Simulation summary

| crystal | space group | case | functional | remark | result |
|---|---|---|---|---|---|
| PtS2 | P-3m1 | -0.5% uniaxial strain along [11-20] | MACE-MPA-0+D3(BJ) (machine-learned potential) | doubtful: it relaxed to a cell whose proportions differ from the given one's by over 8% | strain energy 0.183 meV per atom; uniaxial stress (+ tensile, − compressive) -0.638 GPa |
| mercury zinc selenide HgZnSe₂ | P3m1 | +1% (0001) biaxial strain, out-of-plane dimension fixed | DFT-r2SCAN | - | strain energy 1.804 meV per atom; mean in-plane stress (negative in compression) 1.169 GPa |
| rutile SnO₂ | P4₂/mnm | -3% (001) biaxial strain | RPBE | - | strain energy 19.92 meV per atom; mean in-plane stress (negative in compression) -8.326 GPa |
| intermetallic LuVIn | Fmm2 | +1.5% (010) biaxial strain, out-of-plane dimension fixed | MACE-MPA-0 (machine-learned potential) | - | strain energy 4.390 meV per atom; mean in-plane stress (negative in compression) 2.128 GPa |